{"formula": "Al12IrMg16", "sg": "Cm", "xc": "r2SCAN meta-GGA", "Ir 5d projected DOS at the Fermi level (states/eV per Ir atom)": 0.46, "Al 3p projected DOS at the Fermi level (states/eV per Al atom)": 0.31}
{"formula": "V3MoSe8", "sg": "Pm", "xc": "r²SCAN+rVV10", "V 3d projected DOS at the Fermi level (states/eV per V atom)": 0.17, "Mo 4d projected DOS at the Fermi level (states/eV per Mo atom)": 0.45, "Se 4p projected DOS at the Fermi level (states/eV per Se atom)": 0.048}
{"formula": "GaO8Pt3", "sg": "R-3m", "xc": "r²SCAN+rVV10", "Pt 5d projected DOS at the Fermi level (states/eV per Pt atom)": 0.79, "Ga 4s projected DOS at the Fermi level (states/eV per Ga atom)": 0.032, "Ga 4p projected DOS at the Fermi level (states/eV per Ga atom)": 0.063, "O 2p projected DOS at the Fermi level (states/eV per O atom)": 0.42}
{"formula": "Fe4Pd5Cu", "sg": "P4/mmm", "xc": "r2SCAN meta-GGA", "Fe 3d projected DOS at the Fermi level (states/eV per Fe atom)": 0.89, "Pd 4d projected DOS at the Fermi level (states/eV per Pd atom)": 0.24, "Cu 3d projected DOS at the Fermi level (states/eV per Cu atom)": 0.20}
{"formula": "RhZn2Zr", "sg": "Pmmn", "xc": "r2SCAN meta-GGA", "Zr 4d projected DOS at the Fermi level (states/eV per Zr atom)": 0.76, "Rh 4d projected DOS at the Fermi level (states/eV per Rh atom)": 0.33, "Zn 3d projected DOS at the Fermi level (states/eV per Zn atom)": 0.010}
{"formula": "GeIr2Mg", "sg": "P4/mmm", "xc": "r2SCAN meta-GGA", "Ir 5d projected DOS at the Fermi level (states/eV per Ir atom)": 0.45, "Ge 4s projected DOS at the Fermi level (states/eV per Ge atom)": 0.075, "Ge 4p projected DOS at the Fermi level (states/eV per Ge atom)": 0.11}
{"formula": "PdTeS", "sg": "C2/m", "xc": "r2SCAN meta-GGA", "Pd 4d projected DOS at the Fermi level (states/eV per Pd atom)": 0.29, "Te 5s projected DOS at the Fermi level (states/eV per Te atom)": 0.022, "Te 5p projected DOS at the Fermi level (states/eV per Te atom)": 0.46, "S 3p projected DOS at the Fermi level (states/eV per S atom)": 0.13}
{"formula": "AgMg5Zn2", "sg": "I4/mcm", "xc": "r2SCAN meta-GGA", "Ag 4d projected DOS at the Fermi level (states/eV per Ag atom)": 0.019, "Zn 3d projected DOS at the Fermi level (states/eV per Zn atom)": 0.004}
{"formula": "AgAl3Y4", "sg": "P4/mmm", "xc": "r2SCAN meta-GGA", "Y 4d projected DOS at the Fermi level (states/eV per Y atom)": 0.74, "Ag 4d projected DOS at the Fermi level (states/eV per Ag atom)": 0.12, "Al 3p projected DOS at the Fermi level (states/eV per Al atom)": 0.28}
{"formula": "Cu7Ge3", "sg": "C2/m", "xc": "r2SCAN meta-GGA", "Cu 3d projected DOS at the Fermi level (states/eV per Cu atom)": 0.11, "Ge 4s projected DOS at the Fermi level (states/eV per Ge atom)": 0.097, "Ge 4p projected DOS at the Fermi level (states/eV per Ge atom)": 0.40}
{"formula": "Hf4Zn2Al5", "sg": "P2/m", "xc": "r2SCAN meta-GGA", "Hf 5d projected DOS at the Fermi level (states/eV per Hf atom)": 0.77, "Zn 3d projected DOS at the Fermi level (states/eV per Zn atom)": 0.021, "Al 3p projected DOS at the Fermi level (states/eV per Al atom)": 0.18}
{"formula": "K2O12Os3U", "sg": "C2", "xc": "r2SCAN meta-GGA", "U 6d projected DOS at the Fermi level (states/eV per U atom)": 0.046, "U 5f projected DOS at the Fermi level (states/eV per U atom)": 0.34, "Os 5d projected DOS at the Fermi level (states/eV per Os atom)": 1.07, "O 2p projected DOS at the Fermi level (states/eV per O atom)": 0.22}
{"formula": "Mn2TaTi3", "sg": "P4/mmm", "xc": "r2SCAN meta-GGA", "Ti 3d projected DOS at the Fermi level (states/eV per Ti atom)": 0.61, "Ta 5d projected DOS at the Fermi level (states/eV per Ta atom)": 0.90, "Mn 3d projected DOS at the Fermi level (states/eV per Mn atom)": 0.96}
{"formula": "Au3Ir2Zr3", "sg": "P-62m", "xc": "r2SCAN meta-GGA", "Zr 4d projected DOS at the Fermi level (states/eV per Zr atom)": 0.76, "Ir 5d projected DOS at the Fermi level (states/eV per Ir atom)": 0.27, "Au 5d projected DOS at the Fermi level (states/eV per Au atom)": 0.11}
{"formula": "Li3PuTi2Se6", "sg": "C2/m", "xc": "r2SCAN meta-GGA", "Pu 6d projected DOS at the Fermi level (states/eV per Pu atom)": 0.075, "Pu 5f projected DOS at the Fermi level (states/eV per Pu atom)": 0.31, "Ti 3d projected DOS at the Fermi level (states/eV per Ti atom)": 0.66, "Se 4p projected DOS at the Fermi level (states/eV per Se atom)": 0.040}
{"formula": "Mo2IrPd", "sg": "Pmm2", "xc": "r2SCAN meta-GGA", "Mo 4d projected DOS at the Fermi level (states/eV per Mo atom)": 0.75, "Ir 5d projected DOS at the Fermi level (states/eV per Ir atom)": 0.37, "Pd 4d projected DOS at the Fermi level (states/eV per Pd atom)": 0.38}